Simulation summary

Ni4FeMn3 (P2/m) / PET-OMat-S (machine-learned potential) / VRH shear modulus G: 49.14 GPa / E_VRH: 132.7 GPa / Poisson's ratio (Voigt–Reuss–Hill average): 0.350 / speed of sound (longitudinal, polycrystalline): 5.205 km/s / polycrystalline transverse sound velocity: 2.503 km/s / Debye temperature (elastic): 365.4 K
Sn3Cd4S7 (Imm2) / PET-OMAD-S (machine-learned potential) / VRH shear modulus G: 24.82 GPa / E_VRH: 66.37 GPa / Poisson's ratio (Voigt–Reuss–Hill average): 0.337 / speed of sound (longitudinal, polycrystalline): 4.198 km/s / polycrystalline transverse sound velocity: 2.081 km/s / Debye temperature (elastic): 250.8 K
Cd2YbP2 (P-3m1) / MACE-MPA-0 (machine-learned potential) / VRH shear modulus G: 34.61 GPa / E_VRH: 87.61 GPa / elastic modulus C11: 119.7 GPa / elastic modulus C12: 49.86 GPa / elastic modulus C13: 34.98 GPa / elastic modulus C33: 90.86 GPa
HgAg2SiS2Se2 (Fmm2) / LDA / VRH shear modulus G: 17.50 GPa / E_VRH: 48.45 GPa / Poisson's ratio (Voigt–Reuss–Hill average): 0.385 / speed of sound (longitudinal, polycrystalline): 3.898 km/s / polycrystalline transverse sound velocity: 1.689 km/s / Debye temperature (elastic): 201.0 K
GaNiInF6 (P312) / PBEsol / VRH shear modulus G: 14.95 GPa / E_VRH: 40.09 GPa / largest atomic spin magnetic moment: 1.666 Bohr magnetons / Poisson's ratio (Voigt–Reuss–Hill average): 0.341 / speed of sound (longitudinal, polycrystalline): 3.814 km/s / polycrystalline transverse sound velocity: 1.874 km/s
Cd3Al3Rh4Ir2 (Pmmm) / PET-OMat-S (machine-learned potential) / VRH shear modulus G: 78.37 GPa / E_VRH: 202.6 GPa / Poisson's ratio (Voigt–Reuss–Hill average): 0.293 / speed of sound (longitudinal, polycrystalline): 4.929 km/s / polycrystalline transverse sound velocity: 2.669 km/s / Debye temperature (elastic): 357.4 K
NiPtCoSi6 (P3m1) / MACE-MPA-0 (machine-learned potential) / VRH shear modulus G: 38.54 GPa / E_VRH: 107.1 GPa / elastic modulus C11: 210.4 GPa / elastic modulus C12: 126.9 GPa / elastic modulus C13: 138.1 GPa / elastic modulus C33: 236.8 GPa
ordered AlP0.2Sb0.8 (I-4), at 3 GPa / r2SCAN / VRH shear modulus G: 36.05 GPa / E_VRH: 93.05 GPa / elastic modulus C11: 114.7 GPa / elastic modulus C12: 49.69 GPa / elastic modulus C13: 57.74 GPa
Os3Ba2O8 (C2/m) / PET-OMat-S (machine-learned potential) / VRH shear modulus G: 31.84 GPa / E_VRH: 86.66 GPa / Poisson's ratio (Voigt–Reuss–Hill average): 0.361 / speed of sound (longitudinal, polycrystalline): 4.291 km/s / polycrystalline transverse sound velocity: 2.002 km/s / Debye temperature (elastic): 268.3 K
CoMnF6 (R-3) / r2SCAN (remark: not the ground state) / VRH shear modulus G: 35.20 GPa / E_VRH: 78.36 GPa / elastic modulus C11: 68.90 GPa / elastic modulus C12: -11.13 GPa / elastic modulus C13: 32.05 GPa / elastic modulus C33: 105.0 GPa
Ga2Rh2U (Fmmm) / MACE-MPA-0 (machine-learned potential) / VRH shear modulus G: 24.30 GPa / E_VRH: 68.38 GPa / highest Γ-point phonon frequency of the simulation cell: 264.8 cm⁻¹ / Poisson's ratio (Voigt–Reuss–Hill average): 0.407 / speed of sound (longitudinal, polycrystalline): 3.793 km/s / polycrystalline transverse sound velocity: 1.504 km/s
Zn2HgTe3 (Cm), Cm order / Stillinger-Weber (force field) / VRH shear modulus G: 19.03 GPa / E_VRH: 50.83 GPa / highest Γ-point phonon frequency of the simulation cell: 270.4 cm⁻¹ / energy relative to the Cc ordering: 2.511 meV per atom / Poisson's ratio (Voigt–Reuss–Hill average): 0.336 / speed of sound (longitudinal, polycrystalline): 3.418 km/s
Zn2Cd3Se3Te2 (Cm) / Stillinger-Weber (force field) / VRH shear modulus G: 27.25 GPa / E_VRH: 70.32 GPa / Poisson's ratio (Voigt–Reuss–Hill average): 0.290 / speed of sound (longitudinal, polycrystalline): 4.018 km/s / polycrystalline transverse sound velocity: 2.184 km/s / Debye temperature (elastic): 239.2 K
PdCsO6I (P312) / SevenNet-l3i5 (machine-learned potential) / VRH shear modulus G: 16.32 GPa / E_VRH: 43.07 GPa / elastic modulus C11: 102.3 GPa / elastic modulus C12: 50.39 GPa / elastic modulus C13: 16.82 GPa / elastic modulus C33: 40.00 GPa
ordered Sn0.0625Ge0.125Si0.8125 (P-42m) / r2SCAN / VRH shear modulus G: 63.35 GPa / E_VRH: 153.6 GPa / elastic modulus C11: 153.7 GPa / elastic modulus C12: 57.06 GPa / elastic modulus C13: 56.69 GPa
TiMo4Ru (C2/m) / PET-OMat-S (machine-learned potential) / VRH shear modulus G: 85.34 GPa / E_VRH: 227.1 GPa / Poisson's ratio (Voigt–Reuss–Hill average): 0.330 / speed of sound (longitudinal, polycrystalline): 5.949 km/s / polycrystalline transverse sound velocity: 2.994 km/s / Debye temperature (elastic): 401.0 K
Sn6Si3C (R3m) / PET-MAD-S 1.6 (machine-learned potential) / VRH shear modulus G: 25.52 GPa / E_VRH: 66.66 GPa / elastic modulus C11: 89.77 GPa / elastic modulus C12: 39.46 GPa / elastic modulus C13: 35.71 GPa / elastic modulus C33: 116.9 GPa
Cu2AgNi (P2/m) / EAM (force field) / VRH shear modulus G: 22.71 GPa / E_VRH: 63.90 GPa / Poisson's ratio (Voigt–Reuss–Hill average): 0.407 / speed of sound (longitudinal, polycrystalline): 3.977 km/s / polycrystalline transverse sound velocity: 1.576 km/s / Debye temperature (elastic): 224.2 K
In3Nb2Sc (Cmmm) / PET-MAD-S 1.6 (machine-learned potential) / VRH shear modulus G: 37.88 GPa / E_VRH: 99.88 GPa / Poisson's ratio (Voigt–Reuss–Hill average): 0.319 / speed of sound (longitudinal, polycrystalline): 4.262 km/s / polycrystalline transverse sound velocity: 2.200 km/s / Debye temperature (elastic): 268.6 K
ordered Mg0.6Hg0.4Se (I-4m2) / MACE-MPA-0 (machine-learned potential) / VRH shear modulus G: 15.46 GPa / E_VRH: 41.22 GPa / elastic modulus C11: 66.47 GPa / elastic modulus C12: 22.26 GPa / elastic modulus C13: 35.45 GPa / elastic modulus C33: 51.38 GPa
GaZr3N (Cmcm) / PET-OMAD-S (machine-learned potential) / VRH shear modulus G: 78.59 GPa / E_VRH: 196.6 GPa / Poisson's ratio (Voigt–Reuss–Hill average): 0.251 / speed of sound (longitudinal, polycrystalline): 5.772 km/s / polycrystalline transverse sound velocity: 3.328 km/s / Debye temperature (elastic): 430.1 K
Al2STe2 (Imm2) / r2SCAN / VRH shear modulus G: 17.74 GPa / E_VRH: 43.23 GPa / Poisson's ratio (Voigt–Reuss–Hill average): 0.218 / speed of sound (longitudinal, polycrystalline): 3.586 km/s / polycrystalline transverse sound velocity: 2.153 km/s
Cd2SeTe (P3m1) / LDA / VRH shear modulus G: 14.89 GPa / E_VRH: 40.58 GPa / elastic modulus C11: 69.94 GPa / elastic modulus C12: 41.41 GPa / elastic modulus C13: 34.84 GPa / elastic modulus C33: 82.70 GPa
BaSbAsO6 (P312) / MACE-MPA-0 (machine-learned potential) / VRH shear modulus G: 47.10 GPa / E_VRH: 120.8 GPa / elastic modulus C11: 221.7 GPa / elastic modulus C12: 94.45 GPa / elastic modulus C13: 40.85 GPa / elastic modulus C33: 109.2 GPa